Calculated properties

the tantalum nickel silicide Ta8NiSi3 in P422 was studied in HSE06, where its mean atomic volume equals 15.9 Å³ per atom.